ordered HgS₀.₂₅Se₀.₇₅ (#156) by r2SCAN meta-GGA (remark: doubtful: two programs disagree under PBEsol) -> mean nearest-neighbour (NN) spacing 2.635 Å, cell parameter along the c axis 14.16 Å
W₃Si₄ (#139), shear strain of +1.12% between the [110] and [001] directions by r2SCAN meta-GGA -> mean nearest-neighbour (NN) spacing 2.569 Å, shortest center-to-vertex distance in the Si coordination polyhedron 2.553 Å, longest center-to-vertex distance in the Si coordination polyhedron 3.182 Å
CaRhCoP2 (I-4m2), +1.5% shear strain between [110] and [001] by r2SCAN meta-GGA -> mean nearest-neighbour (NN) spacing 2.452 Å, shortest center-to-vertex distance in the Rh coordination polyhedron 2.313 Å, longest center-to-vertex distance in the Rh coordination polyhedron 2.321 Å
BiTlCl₆ (#149), in the unit cell of InBiCl₆ by HSE06+D3 -> mean nearest-neighbour (NN) spacing 2.614 Å, average Tl-site bond length (6 nearest neighbors) 2.599 Å
TiTl₂Br₆ (#12), in the unit cell of Tl₂ZrBr₆ by HSE06 hybrid DFT -> mean nearest-neighbour (NN) spacing 2.714 Å, average Ti-site bond length (6 nearest neighbors) 2.512 Å
GeSi₆C (#156), +1.5% (0001) biaxial strain, out-of-plane dimension fixed by r2SCAN meta-GGA -> mean nearest-neighbour (NN) spacing 2.236 Å, shortest center-to-vertex distance in the Si coordination polyhedron 2.222 Å, longest center-to-vertex distance in the Si coordination polyhedron 2.373 Å
NbAlBa₂O₆ (#225), under uniaxial strain of +3% in the [111] direction, other dimensions fixed by r2SCAN meta-GGA -> mean nearest-neighbour (NN) spacing 2.168 Å, shortest center-to-vertex distance in the Al coordination polyhedron 2.001 Å, longest center-to-vertex distance in the Al coordination polyhedron 2.001 Å
BiLi₂SbSe₄ (#10), in the unit cell of Li₂BiSbS₄ by r2SCAN meta-GGA -> mean nearest-neighbour (NN) spacing 2.706 Å, average Se-site bond length (6 nearest neighbors) 2.762 Å
Cu₄AuEr (#216), +2.4% (001) biaxial strain, out-of-plane dimension fixed by DFT (PBEsol) -> mean nearest-neighbour (NN) spacing 2.629 Å, shortest center-to-vertex distance in the Cu coordination polyhedron 2.485 Å, longest center-to-vertex distance in the Cu coordination polyhedron 2.537 Å
IrRuGe₂ (#123), in the unit cell of RuNiGe₂ by r2SCAN meta-GGA -> mean nearest-neighbour (NN) spacing 2.568 Å, average Ir-site bond length (8 nearest neighbors) 2.586 Å
PtAg₇ (#225), in the unit cell of Rh₇Pt by r2SCAN meta-GGA -> mean nearest-neighbour (NN) spacing 2.700 Å, average Ag-site bond length (12 nearest neighbors) 2.700 Å
FeF₄ (#65), under uniaxial strain of +1.5% in the [100] direction, other dimensions fixed by r2SCAN+rVV10 (remark: not the ground state) -> mean nearest-neighbour (NN) spacing 1.795 Å, shortest center-to-vertex distance in the F coordination polyhedron 1.703 Å, longest center-to-vertex distance in the F coordination polyhedron 1.934 Å
AlCsS₂ (#15) by r2SCAN meta-GGA (remark: doubtful: two programs disagree under PBEsol) -> mean nearest-neighbour (NN) spacing 2.614 Å, average Al-site bond length (4 nearest neighbors) 2.256 Å
Ni3Sn (P63/mmc), +1.6% biaxial strain in the (0001) plane, other dimensions held by r2SCAN meta-GGA -> mean nearest-neighbour (NN) spacing 2.566 Å, shortest center-to-vertex distance in the Sn coordination polyhedron 2.650 Å, longest center-to-vertex distance in the Sn coordination polyhedron 2.665 Å
α-Ge₃N₄, under uniaxial strain of +2.4% in the [112̄0] direction, other dimensions fixed by r2SCAN meta-GGA -> mean nearest-neighbour (NN) spacing 1.843 Å, shortest center-to-vertex distance in the Ge coordination polyhedron 1.833 Å, longest center-to-vertex distance in the Ge coordination polyhedron 1.867 Å
LuCaS₂ (#123), in the unit cell of CaLaS₂ by r2SCAN meta-GGA -> mean nearest-neighbour (NN) spacing 2.902 Å, average Lu-site bond length (6 nearest neighbors) 2.904 Å
PtCa₂Se (#123), in the unit cell of Ba₂PtSe by r2SCAN meta-GGA -> mean nearest-neighbour (NN) spacing 3.261 Å, average Ca-site bond length (6 nearest neighbors) 3.263 Å
zinc-blende CdS (#216), shear strain of +4.5% between the [110] and [001] directions by r2SCAN meta-GGA -> mean nearest-neighbour (NN) spacing 2.543 Å, shortest center-to-vertex distance in the Cd coordination polyhedron 2.543 Å, longest center-to-vertex distance in the Cd coordination polyhedron 2.555 Å
CdPbSeTe (P3m1), on the lattice of CdSnSeTe by r2SCAN+D3(BJ) -> mean nearest-neighbour (NN) spacing 2.789 Å, mean first-shell distance at the Pb site 2.916 Å
RhSi (#198), in the unit cell of CoSi by r2SCAN meta-GGA -> mean nearest-neighbour (NN) spacing 2.344 Å, average Rh-site bond length (13 nearest neighbors) 2.514 Å
GaCuMo₄ (#97), in the unit cell of Ta₄CuGa by r2SCAN meta-GGA -> mean nearest-neighbour (NN) spacing 2.440 Å, average Mo-site bond length (15 nearest neighbors) 3.042 Å
Pt₂ZrS₂Se₄ (#12), in the unit cell of ZrSn₂S₂Se₄ by r2SCAN+rVV10 -> mean nearest-neighbour (NN) spacing 2.505 Å, average Pt-site bond length (6 nearest neighbors) 2.492 Å
Sc2TiCu3 (Cmmm), on the lattice of Sc2TiPd3 by r2SCAN meta-GGA -> mean nearest-neighbour (NN) spacing 2.736 Å, mean first-shell distance at the Cu site 2.951 Å
BeNaAs (#187), in the unit cell of NaBeP by HSE06 hybrid DFT -> mean nearest-neighbour (NN) spacing 2.436 Å, average As-site bond length (3 nearest neighbors) 2.112 Å
Sn₅PbSe₆ (#12), shear strain of +1.2% between the [001] and [010] directions by r2SCAN meta-GGA -> mean nearest-neighbour (NN) spacing 2.987 Å, shortest center-to-vertex distance in the Pb coordination polyhedron 3.057 Å, longest center-to-vertex distance in the Pb coordination polyhedron 3.077 Å
BeHg2ZnTe4 (R3m), +2.4% biaxial strain in the (10-10) plane, other dimensions held by r2SCAN meta-GGA -> mean nearest-neighbour (NN) spacing 2.679 Å, shortest center-to-vertex distance in the Te coordination polyhedron 2.475 Å, longest center-to-vertex distance in the Te coordination polyhedron 2.861 Å
Mg2Cd3S4Se (Imm2), +1.5% biaxial strain in the (001) plane, other dimensions held by r2SCAN meta-GGA -> mean nearest-neighbour (NN) spacing 2.531 Å, shortest center-to-vertex distance in the Se coordination polyhedron 2.583 Å, longest center-to-vertex distance in the Se coordination polyhedron 2.658 Å
AuInSb₂ (#115), in the unit cell of InGaSb₂ by r2SCAN meta-GGA -> mean nearest-neighbour (NN) spacing 2.725 Å, average Au-site bond length (4 nearest neighbors) 2.671 Å
Ag₃MgB (#194), in the unit cell of MgRh₃B by r2SCAN meta-GGA -> mean nearest-neighbour (NN) spacing 2.265 Å, average Ag-site bond length (2 nearest neighbors) 2.128 Å
Zn₃PbSe₃Te (#160), in the unit cell of CdZn₃Se₃Te by r2SCAN meta-GGA -> mean nearest-neighbour (NN) spacing 2.471 Å, average Pb-site bond length (4 nearest neighbors) 2.886 Å
Sn3GeSi6 (R3m), +3.38% shear strain between [0001] and [11-20] by r2SCAN meta-GGA -> mean nearest-neighbour (NN) spacing 2.447 Å, shortest center-to-vertex distance in the Ge coordination polyhedron 2.382 Å, longest center-to-vertex distance in the Ge coordination polyhedron 2.580 Å
MgHf2Ir3 (P4/mmm), on the lattice of MgNb2Ir3 by r2SCAN meta-GGA -> mean nearest-neighbour (NN) spacing 2.735 Å, average Hf-site bond length (12 nearest neighbors) 2.829 Å